First-principles data

Calculations on P4O6 [P21/m] with r2SCAN+rVV10 (remark: elastically unstable) yield an elastic constant (C46) of 7.8 GPa.